formula; symmetry; system; functional; remark; result
acetylacetone (enol) adsorbed on hydroxylated monoclinic ZrO2(001), with 7.5 bridging OH per nm²; -; coverage 0.93 per nm², intact; rev-vdW-DF2//r2SCAN+rVV10; "not checked against measurements; at best metastable, as a reacted form is lower in r2SCAN+rVV10"; electronic adsorption energy ΔE_ads, exothermic negative -0.91 eV
rhombohedral lanthanum aluminum oxide; R-3c; Pd replacing Al; r2SCAN; -; "nearest-neighbour Pd–O distance, charge state -3 2.04 Å; displacement of Pd from the lattice site in charge state -3 0.98 Å"
SiO2 on strained Si0.5Ge0.5(001), lattice-matched in-plane to Si; -; Si dangling bond (backed by two Si and one Ge, a model of the Pb1 centre) near the interface, 1.0 Å into the Si0.5Ge0.5 from interface 1, total charge 0, reaction: Si• + H2O → Si-OH + H; r2SCAN+rVV10; "one path at one site in one model; the released atom ends up bonded, not free; an end point may not be fully relaxed; not checked against measurements"; activation barrier in the forward direction 1.74 eV
Sc substituted for one Ta atom 3.7 Å beneath the N-terminated (10-11) surface of ε-TaN; -; -; RPBE on rescaled rev-vdW-DF2 geometries; the same calculation in rev-vdW-DF2 missed its lab check on pure metals; substitution energy of Sc for Ta relative to bulk Sc and bulk Ta -1.18 eV
nickel (Ni); Fm-3m; substrate-free layer, 1.1 nm thick, parallel to the (110) plane, 9 atomic layers, 300 K, current along [001]; r2SCAN on rescaled PBEsol geometries; not checked against measurements; "G_ball/W (ΔE_F = -0.2 eV) 17.8 G₀/nm; G_ball/W (ΔE_F = -0.1 eV) 19.3 G₀/nm; G_ball/W (ΔE_F = +0.1 eV) 18.3 G₀/nm; G_ball/W (ΔE_F = +0.2 eV) 17.8 G₀/nm"
Si vacancy with added H near the interface of Si4O5N2 on Si(001); -; 1.0 Å into the Si from interface 1; TASK; "one site in one model; shallow levels aren't counted; the passivant doesn't stay bonded at the defect; the defect moves or rebonds away from this site"; "equilibrium trap charge state with E_F at E_v of Si 1 e; stable charge state at the Si CBM -1 e"
homogeneous gas reaction in which CuCl and GeH4 swap ligands to yield CuH and GeH3Cl; -; -; ωB97X-D3(BJ); -; "entropy of reaction at 298 K and 1 bar 5.4 J/(mol K); zero-point vibrational energy contribution to the heat of reaction -4.5 kJ mol⁻¹"
zinc-blende InP; F-43m; Be on In's site next to O on P's site, charge 0, C3v symmetry, local vibrational mode: the highest of 8, 2-fold degenerate; r2SCAN; -; "mode kinetic energy fraction on the defect Be 0.83; largest single-atom fractional contribution to the mode kinetic energy among the 3 P neighbors 2.17 Å away from the Be of the defect 0.06; 2nd largest fractional contribution to the mode kinetic energy among the 3 P neighbours 2.17 Å away from the Be of the defect 0.06; 3rd largest fractional contribution to the mode kinetic energy among the 3 P neighbors 2.17 Å away from the Be of the defect 0.06"
the aqueous cleavage of the Si-H bond of Si(SiH3)3-H (a cluster model of silicon) by HF; -; 2 further explicit waters, etchant at 1 mol/L, an alternative to the lowest path found, direct path with no adduct; PBE0-D3(BJ)/SMD//B3LYP-D4; this method missed its lab check; activation free energy at 25 °C (largest rise from the reactants or any earlier minimum) 144.3 kJ mol⁻¹
cyclo-CH(CH3)CH2CH2CH2CH2_ads at the Rh(100) surface; -; -; RPBE//rev-vdW-DF2; the same calculation in rev-vdW-DF2 missed its lab check; "adsorbate binding energy (negative = attractive) 0.32 eV; formation energy w.r.t. CH4(g) + H2(g) 5.17 eV"
the reaction CH3CHCHC* → CH2CHCHC* + H* on Al-terminated Ni2Al3(10-11); -; -; harmonic transition-state theory on optB88-vdW//rev-vdW-DF2; the same calculation in rev-vdW-DF2 missed its lab check on barriers; "log10(k_f/s⁻¹) at 200 °C 2.3; log10(k_f/s⁻¹) at 300 °C 3.9; log10(k_f/s⁻¹) at 400 °C 5.1; log10 of the reverse rate constant in s⁻¹ at 300 °C, per site at unit coverages 0.1"
reaction Ru(CH3)Cp(CO)2* → Ru(cyclo[CCHCHCHCH])(CH3)(CO)2* + H* on Ru(0001) precovered with 6.3 CH3 per nm²; -; 1.59 nm² cell; RPBE//rev-vdW-DF2; "the layer rearranges into a higher form than its reference, and a lower one may exist; the search may have missed a lower arrangement of the layer"; ΔE_TS relative to the clean surface (gas-phase reference for both) 2.51 eV
zinc-blende gallium antimonide; F-43m; Br replacing Sb; HSE06; an unsure finite-size correction; "zero-phonon line for hole capture in charge state +1 0.57 eV; d_FC (hole capture, initial charge state +1) 0.15 eV; average phonon energy ⟨ħω⟩ for hole trapping at a defect of charge +1 18 meV; S (Huang–Rhys, lower bound) for h⁺ capture at q = +1 8.5; classical nonradiative hole-trapping barrier (defect charge +1 before capture) 0.29 eV; free-to-bound emission peak (radiative hole capture, initial q = +1) 0.42 eV"
amorphous HfO2 on amorphous InGa3Zn2O8; -; model's 49 O atoms bonded to three Hf in the amorphous HfO2 in a stack; PBEsol on HSE06 geometries; "atoms' shifts narrowly missed their lab check; one small model of the interface"; "site-averaged O 1s XPS binding energy shift from the mean peak position inside the amorphous HfO2 (initial-state approximation) 0.03 eV; lowest initial-state O 1s BE shift with respect to the average line position inside the a-HfO2 -0.40 eV; maximum O 1s binding-energy shift in the initial-state approximation, referenced to the mean in the amorphous HfO2 interior 0.40 eV"
Q³ α-cristobalite SiO2(101) surface (4.9 SiOH nm⁻²); -; "band of the C-C stretch of CH bonded to two C and Hf (the lower in wavenumber of 2 such; one mode per cell) at the reacting site before the step O-Hf(C5H5)(OH)2* + H2O → O-Hf(OH)3* + CpH (earlier: HfCp(NMe2)3 binds at O-H and loses NMe2 as HNMe2, then H2O replaces the grafted group's NMe2 with OH, releasing HNMe2 (twice)), 1.6 nm² cell"; rev-vdW-DF2; not checked against measurements; I_IR per cell (E ⊥ surface) 0.3 km/mol
anatase TiO2 with 4 P for Ti and 1 Ti vacancy in 16 formula units; -; lowest arrangement found, stress-free, space group P1, the ideal anatase cell's axes a ≤ b, single domain at 0 K and fixed strain; r2SCAN+rVV10 with PBEsol's Born charges and ε∞; this method missed its lab check; "avg. static dielectric constant κ 23.5; total (electronic + ionic) dielectric constant along a 30.9; ε_b(0) 24.5; ε_c(0) 15.0"